Calculated properties

Q: What does r²SCAN give for Rb<sub>2</sub>SrMgH<sub>6</sub> (Fm-3m, #225)?
A: The shortest Mg–H distance is 2.01 angstrom, the shortest Sr–H distance is 2.41 angstrom and the shortest Rb–H distance is 3.13 angstrom.

Task: estimate the r2SCAN+rVV10 shifted to the HSE06 gap result for C14H14N2O6Sn (C2/c).
Answer: refractive index at 589 nm at 39° to the c axis 1.57, RI at 589 nm (vibration direction 20° from a) 1.92 and refractive index along the b axis at 589 nm 1.96